* oxygen vacancy with 2 incorporated hydrogen atoms near the interface of amorphous Al2O3 on amorphous SiO2, 1.7 Å into the amorphous SiO2 from interface 1: HISS (remark: one site in one model; a metastable level in HSE06; the same calculation in HSE06 missed its lab check) +2/+1 CTL referenced to the VBM of amorphous Al2O3 6.37 eV, +1/0 CTL referenced to the VBM of amorphous Al2O3 2.43 eV